First-principles data

cubic ordered Mg0.75Zn0.25Se (space group P-43m, no. 215), neutral Zn vacancy
functional: r2SCAN with the RPA's correction
RPA-corrected E_f(V_Zn): 4.80 eV

orthorhombic TiRuGe (space group Ima2, no. 46)
functional: DFT-PBEsol
average volume per atom: 15 A^3/atom

SmBiO2Br2 (space group P4mm)
functional: r2SCAN+rVV10
ρ: 7.49 g/cc
energy above the convex hull of competing phases: 0 meV atom⁻¹

B2 MnZn, (110) surface plane
functional: DFT-r2SCAN
remark: on (110), next to Mn and Zn
final-state energy for H2O dissociation onto adjacent sites (r2SCAN): -1.27 eV